Computed values

Crystal; Space group; Case; Functional; Remark; Result; experimental value
WMoRuIr; Pmmm; -; r2SCAN+SOC; -; density of states N(E) averaged over approximately EF ± 0.4 eV 0.748 states/eV per atom; -
Al5Cu3NiCo; #99; (110) facet, film thickness 8.2 Å; DFT (PBEsol); -; surface energy 1.50 J m⁻²; -
Al4CoRuSc3; #174; -; optPBE-vdW; -; atomic volume 17.1 Å3/atom; -
ordered Cd0.4Zn0.6S0.4Se0.6; #44; Ga substitutional on Zn (next to 2 S and 2 Se), site fraction 1/9; r2SCAN meta-GGA; -; substitution energy 1.62 eV; -
Mg2La2N2SO; Pm; -; DFT (PBEsol); -; effective mass of electrons 0.49 m0; -
SnGe3C6; R3m; -; r2SCAN+rVV10; -; "cell parameter a 2.932 Å; c-axis lattice parameter 46.99 Å; density ρ 5.822 g/cm^3; mean distance to the closest neighbouring atom 1.832 Å; mean nearest-neighbour distance of C 1.580 Å"; -
chalcopyrite zinc silicon arsenide; #122; Co substitutional on Zn, site fraction 1/8; r2SCAN meta-GGA; -; substitution energy 0.97 eV; -
Ni2YCaAs2; #194; neutral Y monovacancy, supercell of 36 atoms; r2SCAN meta-GGA; -; density of states N(E) averaged over approximately EF ± 0.4 eV 0.588 states/eV per atom; -
ordered In0.5GaSc0.5YN3; #38; -; PET-OMat-S (machine-learned potential); -; ω_max(Γ) of the simulation cell 706.3 cm^-1; -
In4BaGe2; #136; (001) facet, film thickness 4.5 Å; DFT (PBEsol); doubtful; work function Φ 3.55 eV; -
ordered Mg0.5Cd0.5SiP2; #82; Zn substitutional on Cd, site fraction 1/4; r2SCAN meta-GGA; -; substitution energy -0.22 eV; -
stannite Cu2CdSnSe4; I-42m; V substituting for Cu, 1 in 8; PET-OMat-S+D3(BJ) (machine-learned potential); -; substitution energy 0.73 eV; -
Zn3Ir3Mg2; #38; (010) facet, film thickness 17.8 Å; DFT (PBEsol); -; surface energy 1.66 J m⁻²; -
Ca2Mg3Ir; P63/mmc; (10-10) surface, 5.1 Å film; vdW-DF-cx; doubtful; density of states N(E) averaged over approximately EF ± 0.2 eV 0.655 states/eV per atom; -
LaRb3Cl6; #12; (010) facet, film thickness 12.0 Å; HSE06 hybrid DFT; -; E_vac − E_VBM 7.95 eV; -
ordered Hf0.6Zr0.4S1.2Se0.8; #156; neutral O in an interstitial position, 45-atom supercell, elemental reference states; rVV10; -; defect formation energy -1.86 eV; -
In3Te; P4/mmm; (110) surface, 13.9 Å film; WC; -; density of states N(E) averaged over approximately EF ± 0.2 eV 0.370 states/eV per atom; -
Hf4SeSTe6; P3m1; -; optPBE-vdW; -; formation energy per atom -1.00 eV atom⁻¹; -
AgFe2S3; -; (001) thin film, thickness: approx. 11 Å; DFT (PBEsol); -; magnetic moment per atom 0.34 Bohr magnetons per atom; -
fcc iron; #225; -; r2SCAN+rVV10; -; "density of states N(E) averaged over approximately EF ± 0.4 eV 0.862 states/eV per atom; spin polarization near EF -65.78 %; largest on-site spin moment 2.912 μB"; ordered moment = 0.7 μB (fcc, for Fe, metastable fcc phase)
ordered BaSi1.25Ge0.75; #146; -; r2SCAN meta-GGA; -; formation energy per atom -0.48 eV atom⁻¹; -
Fe5HfB2; #71; -; MACE-MPA-0 (machine-learned potential); -; B0 191 GPa; -
Pd2Pt5Y; #55; Cu substitutional on Pd, site fraction 1/8; HSE06 hybrid DFT; -; substitution energy -0.07 eV; -
Ir9Ti2Sc; #123; -; HSE06 hybrid DFT; -; density of states N(E) averaged over approximately EF ± 0.4 eV 0.658 states/eV per atom; -